{"formula": "ZrMoN2", "sg": "P-6m2, no. 187", "case": "(11-20)-oriented surface, 4.4 Å thick", "xc": "DFT-LDA", "work function Φ [eV]": 3.46}
{"formula": "PdNiGeSi", "sg": "P2_1/m, no. 11", "case": "(001)-oriented surface, 12.0 Å thick", "xc": "r2SCAN+rVV10", "work function Φ [eV]": 4.74}
{"formula": "ScVC2", "sg": "R-3m, no. 166", "case": "(11-20)-oriented surface, 4.6 Å thick", "xc": "WC", "work function Φ [eV]": 3.74}
{"formula": "Pb", "case": "(0001)-cut slab, ca. 12 Å thick, outermost lead exchanged for indium", "xc": "DFT (PBE)", "work function Φ [eV]": 4.09}
{"formula": "LaNi2Ge2", "sg": "I4/mmm", "case": "(100) surface, 6.2 Å film", "xc": "PW91", "work function Φ [eV]": 3.55}
{"formula": "ZrPtSi2", "sg": "Pmc2_1, no. 26", "case": "(010)-oriented surface, 20.8 Å thick", "xc": "DFT (PBE)", "work function Φ [eV]": 3.02}
{"formula": "RuRhO4", "sg": "P2_1/c, no. 14", "case": "(001)-oriented surface, 7.7 Å thick", "xc": "DFT (PBE)", "work function Φ [eV]": 5.43}
{"formula": "tetragonal Pt2Si", "case": "(101)-oriented surface, 9.9 Å thick", "xc": "r2SCAN meta-GGA", "work function Φ [eV]": 4.97, "experimental value": "Pt2Si (I4/mmm): work function = 5.6 eV (approximate mid-value of reported values)"}
{"formula": "B1 GdN", "case": "(001)-oriented surface, 4.9 Å thick", "xc": "DFT (PBEsol)", "work function Φ [eV]": 2.35}
{"formula": "TaSnS3Se", "sg": "Pm", "case": "sheet, 2 layers", "xc": "LDA+SOC", "work function Φ [eV]": 5.65}
{"formula": "PdCrSb2", "case": "(10-10)-cut slab, ca. 7 Å thick, outermost antimony exchanged for silicon", "xc": "AM05", "work function Φ [eV]": 4.29}
{"formula": "LiAg3Pd2H4", "sg": "Amm2, no. 38", "case": "(010)-oriented surface, 6.9 Å thick", "xc": "DFT (PBEsol)", "work function Φ [eV]": 4.47}